Simulation summary

Crystal, Symmetry, Case, Method, Hole mobility at 300 K (along the stress) [cm²/(V s)]
Ge1 Si2, P3m1, -2.4% [0001] uniaxial strain, PBEsol on HSE06 bands + SOC, 6578